[r2SCAN] tetragonal K2NiH5 in #123: volume per atom = 15.3 Å^3/atom
[r2SCAN] thortveitite-type zinc pyrovanadate, (1 3 -1) facet (remark: perhaps lowered by a distortion): surface energy = 0.64 J/m²
[r²SCAN+rVV10] tetragonal ordered Ga0.5Al0.5Sb in #115: B0 = 57 GPa
[r2SCAN] cubic Ti2TaSn in #225: magnetic moment = 0.00 Bohr magnetons per atom
[HSE06] MgFeTi4O10 in Amm2: maximum local magnetic moment = 3.41 Bohr magnetons, saturation magnetic polarisation Js = 0.00 T, energy gain of the FM state over the most stable alternative spin configuration = -14 meV per magnetic atom
[r²SCAN+U] triclinic Li5Mn3Ti2O10 in #2: B0 = 103 GPa
[r2SCAN] orthorhombic LiCaN in #62, (0 1 1) facet: VBM depth below vacuum = 2.75 eV
[r2SCAN] tetragonal ordered ZnTe0.5Se0.5 in #115, (1 1 2) facet: surface energy = 0.33 J/m²
[r2SCAN] monoclinic strontium aluminate in #5: modulus of rigidity (G) = 47 GPa, elastic modulus (E) = 118 GPa
[r2SCAN] cubic Y4AuAl12 in #229, (1 1 1) facet: surface energy = 1.24 J/m²
[r2SCAN] Sr3BiN in Pm-3m, (211) surface: surface energy = 0.79 J/m²
[r2SCAN] MgGeAs2 in I-42d: calculated band gap Eg = 1.18 eV
[r²SCAN+rVV10] AgCd2InS4 in Pmn21: volume per atom = 24.7 Å^3/atom
[the RPA on the spins' coupling (on r²SCAN+U's orbitals)] orthorhombic TiVO4 in #20 (remark: too small to rank the orders): E_AFM − EFM (RPA) = 1 meV per magnetic atom
[HSE06] rhombohedral ordered PbHf0.5Zr0.5O3 in #146: calculated band gap Eg = 4.10 eV
[r2SCAN] orthorhombic Li6RhIn in #38: ρ_calc = 3.31 g/cm^3, decomposition energy (negative if stable) = 50 meV atom⁻¹, N(EF) = 0.42 per eV per atom
[PBEsol+DMFT at 600 K with a fixed double counting, paramagnetic] MnCoGa in P3m1, double counting: fixed, bands: pbesol, kelvin: 600: DMFT bandgap Eg in the PM phase = 0.0 eV, maximum persistent local moment μ_loc (one Cartesian component, paramagnetic DMFT) = 3.22 Bohr magnetons, largest DMFT instantaneous local moment m_inst along the spin quantisation axis = 3.45 Bohr magnetons
[OFR2] hexagonal VFeSb in #194: magnetic moment = 0.00 Bohr magnetons per atom
[r2SCAN] SrNiGe2 in Cmcm: ρ_calc = 6.13 g/cm^3, decomposition energy (negative if stable) = -8 meV atom⁻¹, atomisation energy per atom = 4.10 eV atom⁻¹, N(EF) = 0.51 per eV per atom
[r2SCAN] orthorhombic TiVB2 in #38: formation energy per atom = -0.89 eV atom⁻¹
[r²SCAN+rVV10] PdSbO4 in I41md: ρ_calc = 7.03 g/cm^3, decomposition energy (negative if stable) = -3 meV atom⁻¹, atomisation energy per atom = 4.19 eV atom⁻¹, N(EF) = 0.12 per eV per atom
[r²SCAN+rVV10] orthorhombic SrZnSnSe4 in #23: calculated direct band gap = 2.23 eV
[r²SCAN+rVV10] orthorhombic Sn3Se4 in #55: ρ_calc = 5.58 g/cm^3, decomposition energy (negative if stable) = 36 meV atom⁻¹, atomisation energy per atom = 3.46 eV atom⁻¹, N(EF) = 0.09 per eV per atom
[r2SCAN] Fe2CoAl in Immm, (010) surface: surface energy = 2.32 J/m²